First-principles data

| crystal | symmetry | case | theory | remark | result |
|---|---|---|---|---|---|
| a-InGaZnO<sub>4</sub> model prepared by cooling at 270 K/ps | - | O atom (bonded to 4 Zn; 3.56 Å from the defect) at interstitial H (charge +1; as a hydroxyl; nearest metals Ga at 2.5 Å, Ga at 2.6 Å, Ga at 2.7 Å, In at 2.8 Å and Zn at 2.8 Å) | LAK on r2SCAN geometries | such values missed their lab check; a learned potential made the glass | electric quadrupole coupling constant C_Q of the O-17 nucleus -0.77 MHz |
| S_Mo in MoSi<sub>2</sub>(112) (tetragonal, Si-terminated, site depth 5.0 Å) | - | S does not stay on-site when relaxed | r2SCAN+rVV10 on rescaled rev-vdW-DF2 geometries | the same calculation in rev-vdW-DF2 missed its lab check on pure metals | energy to replace one molybdenum atom with sulfur, using gaseous H<sub>2</sub>S minus H<sub>2</sub> as the source and solid molybdenum as the sink 5.31 eV |
| amorphous SiO<sub>2</sub> film surface with an areal OH density of 4.1/nm² | - | tetrakis(dimethylamido)hafnium adsorbed on a full inhibitor layer of 1,3-diisopropylimidazol-2-ylidene (bound by IiPr + H* → C9H17N2*; 0.7 per nm²), 1.45 nm² periodic slab model | r2SCAN+rVV10 | not checked against measurements; includes a rearrangement of the surface; one patch of a glass that a learned potential made; the slab has a lower form | energy of molecular adsorption, with negative values meaning bound -1.51 eV |
| Mo(110) with half a monolayer of O adsorbed at three-fold hollows in a (2×1) pattern | - | surface Mo atom (bonded to 2 O and 10 Mo, and to C of the adsorbate; 1.0 Å below the adsorbate-free surface's top heavy atom) beside reacted GaEt3 (split into C4H10Ga (on O) and C2H5 (on Mo)), adsorbate coverage of 0.89 per nm² | r2SCAN+rVV10 | other products may be lower | shortest Mo–O bond length 2.04 Å; d<sub>max</sub>(Mo–O) 2.21 Å; minimum Mo–Mo bond length 2.56 Å; length of the longest molybdenum–molybdenum bond 3.23 Å; Mo–C(ads) bond length 2.43 Å |
| amorphous HfO2 with 6.7 OH per nm² | - | reaction Hf(NMe2)4 → HfC8H24N4(H)* (in which the surface's O-H bond parts, with what it took from the surface in brackets; Hf(NMe2)4 = tetrakis(dimethylamido)hafnium), 1.19 nm² cell, gas at 10 Pa | transition-state theory on r2SCAN+rVV10 | this method missed its lab check on sticking probabilities; from a constrained structure, not a true saddle; includes a rearrangement of the surface; one patch of a glass that a learned potential made; the product can fall back, so it assumes a further step that takes 1 s; with estimated vibrations | lg(r<sub>net</sub> / s⁻¹) per site, competing pathways excluded, T = 150 °C 4.1; lg(r<sub>net</sub> / s⁻¹) per site, competing pathways excluded, T = 250 °C 4.1; lg(r<sub>net</sub> / s⁻¹) per site, competing pathways excluded, T = 350 °C 2.3; lg(r<sub>net</sub> / s⁻¹) per site, competing pathways excluded, T = 450 °C -0.9 |
| a-In–Ga–Zn–O with cation ratio In:Ga:Zn = 2:1:1 | - | O atom (bonded to 1 In and 2 Ga; 2.60 Å from the defect) at an O vacancy holding one H (charge -1; as H on metal; the missing O was bonded to 1 In, 1 Ga and 1 Zn; nearest metals In at 2.2 Å, In at 2.6 Å, Ga at 3.3 Å, Zn at 3.6 Å and Ga at 3.8 Å) | r²SCAN | such values missed their lab check; a learned potential made the glass; it may ionize in a larger cell; metals trap two of the electrons, and in HSE06 such forms are almost never as stable as charge +1; includes a lasting rearrangement of the glass | electric quadrupole coupling constant C_Q of the O-17 nucleus 4.67 MHz; η<sub>Q</sub> 0.20 |
| pristine Ru(0001) | - | Cl atom (bonded to 3 Ru of the surface) of reacted WOCl4 (split into Cl3OW (on Ru) and Cl (on Ru)), adsorbate coverage of 0.99 per nm² | r2SCAN ΔSCF on r2SCAN+rVV10 geometries | its lab check passed, but had no case like this; other products may be lower | Fermi-referenced Cl 2p3/2 XPS binding energy calibrated to a single measured peak 198.86 eV |
| a-In–Ga–Zn–O with cation ratio In:Ga:Zn = 3:1:2 | - | O atom (bonded to 2 In and 1 Zn; 3.47 Å from the defect) at an O vacancy holding one H (charge +1; as H on metal; the missing O was bonded to 1 In and 3 Zn; nearest metals Zn at 2.0 Å, In at 2.1 Å, Zn at 2.4 Å, Zn at 2.5 Å and Zn at 3.4 Å) | r²SCAN | such values missed their lab check; a learned potential made the glass | electric quadrupole coupling constant C_Q of the O-17 nucleus 5.62 MHz; η<sub>Q</sub> 0.24 |
| hydroxylated monoclinic ZrO<sub>2</sub>(-111) facet bearing 4.5 bridging OH groups per square nanometer | - | methoxo(methyl)bis(methylcyclopentadienyl)hafnium adsorbed, A = 1.33 nm², P = 10 Pa | transition-state theory on ωB97M-V//r2SCAN+rVV10 | not checked against measurements; includes a rearrangement of the surface | log10 of the equilibrium fractional coverage by the intact molecule at 250 °C, ignoring reactions -1.0 |
| bare RuAl(110) | - | etch step HF(g) → F (on 1 Al) + H (on 1 Al and 2 Ru) (HF breaking its H-F bond), 1.00 nm² cell | transition-state theory on rev-vdW-DF2//r2SCAN+rVV10 | not checked against measurements; its electronic state is in doubt; r2SCAN+rVV10's magnetism here may be an artefact | log10 of the rate per empty site in s⁻¹ for gas-phase reactant at 1 Torr crossing the barrier at 250 °C 4.6; log10 of the rate per empty site in s⁻¹ for gas-phase reactant at 1 Torr crossing the barrier at 600 °C 4.2; lg(k/s⁻¹) at 25 °C, reactant already adsorbed 10.7; lg(k/s⁻¹) at 250 °C, reactant already adsorbed 11.3 |
| bare Cu(111) | - | methoxo(methyl)bis(methylcyclopentadienyl)hafnium adsorbed on a full inhibitor layer of butylphosphonic acid (bound by BuPO3H2 → PC4H10O3* + ½ H2; 5.4 per nm²), less one molecule per cell,, 1.48 nm² cell | optB88-vdW//r2SCAN+rVV10 | not checked against measurements; the reference layer relaxed to a lower form | energy of molecular adsorption, with negative values meaning bound -0.82 eV |
| β-Si<sub>3</sub>N<sub>4</sub> | P6<sub>3</sub>/m, hexagonal | Ta<sub>i</sub>, charge 0, spin 1/2, about S6 symmetry, nucleus: Si with 4 N at 1.72 to 1.74 Å, 4.55 Å from the atom with the most spin, mean of 6 alike | HSE06 | the isotropic part lacks core polarization | ²⁹Si isotropic hyperfine coupling constant 0.70 MHz; anisotropic part b of the silicon-29 hyperfine interaction (where A∥ = a + 2b) -0.18 MHz |